DFT results

Compound	System	Theory	Remark	Result
near-interface oxygen vacancy in a-HfO2/a-InGaZn4O7	6.7 Å into the amorphous InGaZn4O7 from interface 1, at a site bonded to 2 Ga + 1 Zn	hybrid DFT (HSE06)	one site in one model; one charge is only metastable; the glass itself may hold the carrier; not converged with the cell's size; a lower structure may be missing; this method missed its lab check	transition level above valence band of amorphous InGaZn4O7 (+2/0) 2.95 eV; transition level below conduction band of amorphous InGaZn4O7 (+2/0) -0.48 eV; transition level above valence band of amorphous HfO2 (+2/0) 2.64 eV; transition level below conduction band of amorphous HfO2 (+2/0) 2.91 eV
V_O + N near the interface of a-Al2O3 on a-InGaZn4O7	0.2 Å into the amorphous InGaZn4O7 from interface 2	hybrid DFT (HSE06)	one site in one model; one charge is only metastable; the glass itself may hold the carrier; this method missed its lab check	transition level above valence band of amorphous InGaZn4O7 (+2/+1) 2.51 eV